First-principles data

Task: estimate the HSE06 on r2SCAN geometries result for an O atom (bonded to 3 Ga; 4.00 Å from the defect) at an O vacancy (charge +2; the missing O was bonded to 3 Ga; nearest metals Ga at 1.7 Å, Ga at 2.1 Å, Ga at 2.8 Å, Ga at 3.1 Å and Ga at 3.6 Å) in glassy Ga2O3 (remark: such values missed their lab check; a learned potential made the glass; includes a lasting rearrangement of the glass).
Answer: C_Q (e²qQ/h) of ¹⁷O 5.94 MHz

Task: estimate the TASK on r2SCAN geometries result for boron-doped diamond (Fd-3m, 0.781% of C sites substituted, 1.4×10²¹ cm⁻³) (periodic neutral impurities, r2SCAN lattice of the undoped host, spin-orbit coupling neglected) (remark: not checked against measurements).
Answer: Fermi level position below the valence band maximum of the undoped host at the same hole concentration with a jellium background 0.383 eV

Q: What does HSE06 on r2SCAN+rVV10 geometries give for Y- and W-codoped o-Hf0.5Zr0.5O2 (Pca2₁), Y at 12.5% and W at 6.25% of the cation sublattice (zero pressure, single Hf13Zr13Y4W2O64 SQS realization, lowest switching path found with all atoms free to move independently, 32 f.u.)?
A: The calculated electronic band gap (at the transition state) is 4.06 eV.

Task: estimate the RPBE//rev-vdW-DF2 result for CH3Cl(a) → CH3(a) + Cl(a) on the Al-terminated (10-11) face of Ni2Al3 (remark: not checked against measurements).
Answer: reaction energy with each species adsorbed separately -2.59 eV

Q: What does optB88-vdW//rev-vdW-DF2 give for CH2C adsorbed on Ir(111) precovered with 3.9 C per nm² (1.03 nm² cell) (remark: the same calculation in rev-vdW-DF2 missed its lab check on clean surfaces; the search may have missed a lower arrangement of the layer)?
A: The formation energy w.r.t. CH4(g) + H2(g) is 1.90 eV and the ΔE_ads relative to the clean surface (positive = weaker adsorption) is 0.47 eV.

Task: estimate the r2SCAN+rVV10 result for the band of the antisymmetric Si-C stretch of CH3 bonded to Si (mixed with the rock of CH3 bonded to Si; 2 modes per cell) at the reacting site after the step O-H* + SiMe3(NMe2) → O-SiMe3* + HNMe2 on hydroxylated wurtzite ZnO(0001), with 5.6 bridging OH per nm² (1.1 nm² cell) (remark: such values missed their lab check in r2SCAN+rVV10; the slab has an unscreened polarization field; the product may have lower forms).
Answer: mean harmonic wavenumber weighted by IR intensity 669 cm^-1 and harmonic wavenumber after deuteration (H → D) 549 cm^-1

Q: What does HSE06 ΔSCF on r2SCAN geometries give for an O atom (neighbours Ga at 1.89 Å (which has 4 O), Zn at 2.02 Å (4 O), In at 2.24 Å (6 O), In at 2.35 Å (5 O); 3.54 Å from the defect) at an O vacancy with one H 3.7 Å away (charge +1; as H on metal; the missing O was bonded to 3 In and 1 Zn; the metals nearest to the vacant site are Zn at 1.6 Å, In at 2.1 Å, In at 2.6 Å, Zn at 3.0 Å and In at 3.0 Å) in amorphous multicomponent oxide with In, Ga and Zn cations in a mole ratio of 5:1:3 (remark: not checked against measurements; a learned potential made the glass; without the cell's charged background, about 0.2 eV higher per unit of positive charge)?
A: The O 1s XPS binding energy shift vs. the mean over O atoms in the defect-free film is 0.08 eV.

Task: estimate the hybrid DFT (HSE06) result for the S-vacancy pair (S_N–V_Ga) in α-GaN (q = -1, S = 1/2, approximately C1 symmetry).
Answer: total net spin on gallium atoms -0.01 electrons, total net spin on nitrogen atoms 0.98 electrons and total net spin on sulfur atoms 0.02 electrons